Simulation summary

At the PET-OMat-S (machine-learned potential) level, Li₄HfSc₅ [P4/mmm, #123] shows a minimum optical phonon frequency ω_min at the Γ point (imaginary modes negative) of 43.66 1/cm.
According to vdW-DF3-opt1, CO₂ [P4₂/mnm, #136] (at 2 gigapascals) has a minimum optical phonon frequency ω_min at the Γ point (imaginary modes negative) of 132.0 1/cm.
According to PET-OMat-S (machine-learned potential), MgCuZn2Se4 [I-42m] has a minimum optical phonon frequency ω_min at the Γ point (imaginary modes negative) of 69.12 1/cm.
According to optB88-vdW, HgTeSe₂ [C2/m, #12] has a minimum optical phonon frequency ω_min at the Γ point (imaginary modes negative) of 41.03 1/cm.
At the PET-MAD-S 1.6+D3(BJ) (machine-learned potential) level, C₄₆H₅₄Si₂ [P-1, #2] (at 2 gigapascals) shows a minimum optical phonon frequency ω_min at the Γ point (imaginary modes negative) of -35.67 1/cm.
At the r²SCAN level, kotulskite (PdTe) [P6₃/mmc, #194] ([1-100], [0001] shear strain component = +0.75%) shows a minimum optical phonon frequency ω_min at the Γ point (imaginary modes negative) of 73.91 1/cm.
At the PBEsol level, Y2Ni3TlGe4 [P-4m2] shows a minimum optical phonon frequency ω_min at the Γ point (imaginary modes negative) of 31.40 1/cm.
At the r²SCAN level, GaSr₂P₂O₈F₂ [P2₁/c, #14] (biaxial ε∥ = +1.5%, (001) plane) shows a minimum optical phonon frequency ω_min at the Γ point (imaginary modes negative) of 60.00 1/cm.
According to PBEsol, scheelite-type CaSeO₄ has a minimum optical phonon frequency ω_min at the Γ point (imaginary modes negative) of 141.9 1/cm, a ⟨ε∞⟩ of 3.414, a zero-frequency electronic refractive index (directional average) of 1.848 and an optical anisotropy Δn (ne − no) of -0.025.
According to PBEsol, GaYH₆ [Fm-3m, #225] has a minimum optical phonon frequency ω_min at the Γ point (imaginary modes negative) of -255.2 1/cm.
According to MEAM (force field), Ni₅Fe [Cmmm, #65] has a minimum optical phonon frequency ω_min at the Γ point (imaginary modes negative) of 170.3 1/cm.
According to PET-OMat-S (machine-learned potential), Sn2SeTe [P4/mmm] (on the lattice of Ge2SeTe) has a minimum optical phonon frequency ω_min at the Γ point (imaginary modes negative) of 36.08 1/cm.
According to HSE06, Pt₆CaB₂ [P6/mmm, #191] has a minimum optical phonon frequency ω_min at the Γ point (imaginary modes negative) of 76.97 1/cm.
At the PET-OMat-S (machine-learned potential) level, Ru7IrNi2 [P3m1] shows a minimum optical phonon frequency ω_min at the Γ point (imaginary modes negative) of 48.33 1/cm.
According to MACE-MPA-0 (machine-learned potential), RuCo6Ni2 [Immm] has a minimum optical phonon frequency ω_min at the Γ point (imaginary modes negative) of 100.4 1/cm.
At the PBEsol level, LuRbO₂ [R-3m, #166] (in the RbScO₂ lattice) shows a minimum optical phonon frequency ω_min at the Γ point (imaginary modes negative) of 85.20 1/cm, a ⟨ε∞⟩ of 4.022, a zero-frequency electronic refractive index (directional average) of 2.006 and an optical anisotropy Δn (ne − no) of -0.102.